First-principles data

When the (001) surface plane of IrSiTa (Pnma, no. 62) (7.3 Å film) is calculated with TASK, the density of states within about 0.2 eV of the Fermi level is 0.528 states/eV per atom.
We ran r2SCAN+SOC on the (11-20) surface of Hf4AuZnN2 (P-6m2) (6.4 Å film) and found that its density of states within about 0.2 eV of the Fermi level is 0.625 states/eV per atom.
We ran PBEsol on the (11-20) surface plane of Al2MoTi3 (P-3m1, no. 164) (8.9 Å film) and found that its density of states within about 0.2 eV of the Fermi level is 1.015 states/eV per atom.
When the (100) surface plane of GeMnSc (P4/nmm, no. 129) (9.5 Å film) is calculated with vdW-DF2, the density of states within about 0.2 eV of the Fermi level is 0.815 states/eV per atom, the spin polarisation near the Fermi level is -17.99 % and the largest spin moment on one atom is 2.725 μB.
When the (0001) surface plane of Pt3Te8 (R-3, no. 148) (3.6 Å film) is calculated with r2SCAN (remark: doubtful), the density of states within about 0.2 eV of the Fermi level is 0.349 states/eV per atom.
When the (001) surface plane of B20 AlPt (7.3 Å film) is calculated with r2SCAN, the density of states within about 0.2 eV of the Fermi level is 0.320 states/eV per atom.
We ran PBEsol on the (10-10) surface plane of CuSc3Si2Zn3 (P-62m, no. 189) (5.5 Å film) and found that its density of states within about 0.2 eV of the Fermi level is 0.608 states/eV per atom.
We ran HSE06 on the (100) surface plane of Rh2Sn2Sr (P4/nmm, no. 129) (9.0 Å film) and found that its density of states within about 0.2 eV of the Fermi level is 0.456 states/eV per atom.